| Formula | Space group | System | Functional | Remark | Result |
|---|---|---|---|---|---|
| F interstitial at the Σ5 (210)[001] symmetric tilt grain boundary in CsCl-type NiAl | - | 1 solute atom per 0.73 nm² | RPBE | not checked against measurements | ground-state-site segregation energy from an interstitial site in bulk NiAl (negative if energetically favourable) -1.90 eV |
| GaAs | F-43m | in tension along [210], other stresses relaxed | RPBE | the same calculation in r2SCAN missed its lab check | theoretical tensile strength, taken at the first true-stress peak 11.6 GPa |
| SiBr4 adsorbed on fluorinated α-Al2O3(0001), with 15.3 bridging F per nm² | - | coverage 0.73 per nm², intact | ωB97M-V//r2SCAN+rVV10 | not checked against measurements | energy of adsorption, negative when adsorption is favorable -0.41 eV |
| free pair of neutral lithium and platinum atoms | - | lowest state identified, atoms colliding head-on, vs. initial relative kinetic energy | scalar-relativistic PBE0 | not checked against measurements; lacks spin-orbit coupling, which matters here | classical turning point at 1 eV 1.525 Å; classical turning point at 3 eV 1.401 Å; classical turning point at 10 eV 1.193 Å; classical turning point at 30 eV 0.979 Å; classical turning point at 100 eV 0.741 Å |